Computed values

We ran PET-MAD-S 1.6 (machine-learned potential) on ZrO2 (zirconia) (#137) (+2% [110] uniaxial strain) and found that its energy relative to the unstrained structure is 5.742 meV per atom and its stress along the uniaxial loading direction (positive for tension) is 8.083 GPa.
We ran DFT-PBE on TlCl (thallium chloride) (#225) (+1.5% [001] uniaxial strain) and found that its energy relative to the unstrained structure is 0.681 meV per atom and its stress along the uniaxial loading direction (positive for tension) is 0.458 GPa.
When TiS3 (P21/m) (-1.5% biaxial strain in the (001) plane) is calculated with PET-MAD-S 1.6+D3(BJ) (machine-learned potential), the energy relative to the unstrained structure is 3.900 meV per atom and the mean in-plane stress (negative in compression) is -2.332 GPa.
We ran SevenNet-l3i5 (machine-learned potential) on C36 Co2Ti (+1% [0001] uniaxial strain) and found that its energy relative to the unstrained structure is 0.707 meV per atom and its stress along the uniaxial loading direction (positive for tension) is 1.865 GPa.
When Mo2Co2NiSi4 (P3m1) (-1.5% biaxial strain in the (0001) plane) is calculated with PET-MAD-S 1.6 (machine-learned potential), the energy relative to the unstrained structure is 7.161 meV per atom and the mean in-plane stress (negative in compression) is -5.676 GPa.
We ran DFT-PBEsol on TlBiSe2 (thallium bismuth selenide) (#166) ((0001) in-plane biaxial strain of +2%) and found that its energy relative to the unstrained structure is 4.427 meV per atom and its mean in-plane stress (negative in compression) is 1.265 GPa.
We ran LAK on FeMnNaO4 (#74) (+1.5% [001] uniaxial strain) (remark: doubtful: the cell may not be fully relaxed) and found that its energy relative to the unstrained structure is 0.732 meV per atom and its stress along the uniaxial loading direction (positive for tension) is 1.291 GPa.
When ClLi4N (#166) ((0001) biaxial strain, ε∥ = -3%, ε⊥ = 0) is calculated with PET-OMAD-S (machine-learned potential), the energy relative to the unstrained structure is 9.030 meV per atom and the mean in-plane stress (negative in compression) is -4.209 GPa.
When HgTe2Zn (#115) (-4.5% [001] uniaxial strain, lateral dimensions fixed) is calculated with PET-OMat-S (machine-learned potential), the energy relative to the unstrained structure is 10.90 meV per atom and the stress along the uniaxial loading direction (positive for tension) is -2.414 GPa.
When SnGeTe2 (Cm) (+2.4% shear strain between [001] and [010]) is calculated with DFT (LDA), the energy relative to the unstrained structure is 1.989 meV per atom and the σ_shear is 0.936 GPa.
When MoSSe (#187) (shear strain of +1.8% between the [1-100] and [11-20] directions) is calculated with PBE+D3(BJ), the energy relative to the unstrained structure is 1.500 meV per atom and the σ_shear is 1.452 GPa.
We ran EAM (force field) on Co2Ni2Pd (#166) ((0001) in-plane biaxial strain of +2%) and found that its energy relative to the unstrained structure is 8.457 meV per atom and its mean in-plane stress (negative in compression) is 5.384 GPa.